compound  symmetry  case  experiment  method  remark  result
monoclinic YInGaAlSb4  Pm  -  -  r2SCAN+D3(BJ)  -  ΔHf -0.29 eV/atom
ZrCu2Hg  Fm-3m  on the lattice of ZrCu2Zn  -  HSE06  -  calculated E_gap 0.00 eV
monoclinic In2GaAlSb3P  Cm  -  -  rMS-RPBEl  -  ΔHf -0.14 eV/atom
cubic K2NbRuO6  Fm-3m  -  -  TPSS  doubtful: a missing or small moment may come from starting with too little spin, or none  ΔHf -1.86 eV/atom
chalcopyrite cadmium tin diarsenide  -  +3% strain along [110], no Poisson relaxation  unstrained CdSnAs2 (chalcopyrite, I-42d): band gap = 0.26 eV  HISS  -  calculated smallest valence-to-conduction band gap at the same k-point 0.476 eV
hexagonal Mo4InC2As  P-6m2  -  -  PET-OMAD-S (machine-learned potential)  -  cell volume per atom 13.8 Å³ per atom
monoclinic Mg2NiN2  C2/m  ε_biax = -1.5% in the (001) plane  -  PBEsol+DMFT  -  largest lasting magnetic moment of any d shell in the paramagnetic regime 0.072 μ_B; instantaneous d-shell moment (maximum over sites) 1.052 μ_B; quasiparticle mass enhancement 1/Z 1.252
Hf4Ni  I4/m  at 6 GPa  -  SevenNet-0 (machine-learned potential)  without LO-TO splitting  highest optical phonon frequency at Γ 140 cm-1
tetragonal TaMoVCrC2  P4mm  -  -  HSE06  -  ΔHf -0.17 eV/atom
NiCo3  Pm-3m  -  -  EAM (force field)  without LO-TO splitting  highest optical phonon frequency at Γ 317 cm-1
Ca3GeO5  P-43m  -  -  BLYP  without LO-TO splitting  highest optical phonon frequency at Γ 719 cm-1
tetragonal AlBAs2  P-4m2  -  -  HSE06  -  lattice parameter a 3.652 Å; unit-cell parameter c 10.77 Å; mass density 4.340 g/cc; average distance from each atom to its closest neighbor 2.241 Å
rhombohedral LaInSe2  R-3m  lattice parameters set to YInSe2 values  -  M06-SX  -  calculated smallest valence-to-conduction band gap at the same k-point 1.323 eV
tetragonal YPt4CuGa2  P4/mmm  -  -  HISS+SOC  -  density of electronic states g(E) within roughly 0.2 eV on either side of the Fermi level 0.270 states/eV per atom
monoclinic NbAsP  C2/m  -  -  TPSS  doubtful: it includes the strain energy of another functional's geometry  ΔHf -0.64 eV/atom
trigonal Hg2Zn4SeTe5  P3m1  -  -  SOGGA  -  compression modulus 50 GPa
PbPtS3Se  C2/m  -  -  HSE06  -  calculated smallest valence-to-conduction band gap at the same k-point 0.618 eV
orthorhombic B4NP2As  Pmm2  -  -  GFN1-xTB (tight binding)  -  Debye characteristic temperature from elastic data 886.9 K
orthorhombic MgAlAsO  Pca2_1  -  -  PBEsol  -  highest Γ-point phonon frequency of the simulation cell 592.3 cm-1; mh* (harmonic average over directions) 0.915 m0
monoclinic HfZrTi2Ni4Ge4  Pm  applied [010]–[001] shear of +1.12%  -  HSE06  -  average distance from each atom to its closest neighbor 2.422 Å; shortest Zr–neighbor distance in the first coordination shell 2.494 Å; longest Zr bond length in the first coordination shell 2.534 Å
orthorhombic Y4CS2  Cmmm  -  -  HSE06  -  density of electronic states g(E) within roughly 0.2 eV on either side of the Fermi level 0.373 states/eV per atom
monoclinic Ag2GaBTe2Se2  C2  -  -  r²SCAN  doubtful  mean clamped-ion dielectric constant 9.034; polarization-averaged long-wavelength refractive index 3.006
rhombohedral TlScF6  R-3  external pressure of 5 GPa  -  PBEsol  -  wavenumber of the lowest-lying optical phonon at the Brillouin zone centre (negative if imaginary) 71.44 cm-1
D022 TaAl3  I4/mmm  +1.5% shear strain between [100] and [001]  -  r²SCAN  -  density of electronic states g(E) within roughly 0.2 eV on either side of the Fermi level 0.150 states/eV per atom; ⟨vF⟩ 3.370 10⁵ m/s; energy difference ΔE with respect to the unstrained lattice 1.282 meV per atom; shear stress τ 1.752 GPa
monoclinic BaScCuTe3  P2_1/m  -  -  HSE06  doubtful: it includes the strain energy of another functional's geometry  ΔHf -1.38 eV/atom
tetragonal Sc2RuNi  P4/mmm  external pressure of 20 GPa  -  SevenNet-0 (machine-learned potential)  -  wavenumber of the lowest-lying optical phonon at the Brillouin zone centre (negative if imaginary) 76.07 cm-1
tetragonal SrZrPd2  P4/mmm  ε_biax = -1.5% in the (001) plane, all other strains zero  -  r²SCAN  -  density of electronic states g(E) within roughly 0.2 eV on either side of the Fermi level 0.629 states/eV per atom; energy difference ΔE with respect to the unstrained lattice 5.989 meV per atom; average in-plane stress (tensile positive) -2.946 GPa
tetragonal Ti4WCo3  P4/mmm  -  -  EAM (force field)  -  cell volume per atom 14.9 Å³ per atom
triclinic ZnCdN12  P1  -  -  HSE06  -  calculated smallest valence-to-conduction band gap at the same k-point 4.290 eV
La6As3PSe2  C2  -  -  r2SCAN+SOC  -  density of electronic states g(E) within roughly 0.4 eV on either side of the Fermi level 0.341 states/eV per atom; energy of mixing ΔE_mix (reference states: La3As2Se and La3P2Se, both in space group Immm) 0.953 meV per atom
orthorhombic Ti2NbZn  Cmmm  -  -  PBEsol  -  density of electronic states g(E) within roughly 0.4 eV on either side of the Fermi level 1.191 states/eV per atom; highest Γ-point phonon frequency of the simulation cell 249.0 cm-1
triclinic ZnYGaSe2STe  P1  -  -  PBEsol  -  mass density 4.944 g/cc; average distance from each atom to its closest neighbor 2.418 Å; lattice parameter a 6.035 Å; cell parameter along the b axis 6.249 Å; unit-cell parameter c 6.301 Å; mean distance between the yttrium site and the 4 closest atoms 2.837 Å